Y4BaSi5O17 (P21/m) was studied in r2SCAN meta-GGA, where its energy of formation equals -3.47 eV/atom.
Al2CrTi3 (Cmmm) was studied in r2SCAN meta-GGA, where its energy of formation equals -0.29 eV/atom.